Simulation summary

crystal & symmetry & method & atomic volume [Å^3/atom] \\
\hline
trigonal Fe$_8$Nb$_3$Hf & P3m1, no. 156 & DFT-r2SCAN & 14 \\